We ran r2SCAN on trigonal CaSr2O3 [P-3m1] and found that its V/N is 16.0 A^3/atom.